1. trigonal tellurium, As in an interstitial position (As_{i}): r²SCAN+rVV10 nearest-neighbour As–Te distance, charge state +3 2.62 Å, nearest-neighbour As–Te distance, charge state +1 2.55 Å, nearest-neighbour As–Te distance, charge state 0 2.55 Å, nearest-neighbour As–Te distance, charge state -1 2.55 Å
2. rhombohedral dibismuth tritelluride (R-3m), As in an interstitial position (As_{i}): HSE06 hybrid DFT nearest-neighbour As–Te distance, charge state +3 2.88 Å, nearest-neighbour As–Te distance, charge state -1 2.52 Å
3. rhombohedral Sb2Te3 (R-3m), interstitial As: HSE06 hybrid DFT nearest-neighbour As–Te distance, charge state -1 2.55 Å
4. ZnTe (F-43m), As on Zn's site: HSE06 hybrid DFT nearest-neighbour As–Te distance, charge state +1 2.68 Å, magnitude of the As displacement from its lattice site for defect charge +1 0.13 Å, nearest-neighbour As–Zn distance, charge state -1 2.45 Å, magnitude of the As displacement from its lattice site for defect charge -1 0.95 Å, nearest-neighbour As–Zn distance, charge state -3 2.39 Å, magnitude of the As displacement from its lattice site for defect charge -3 1.61 Å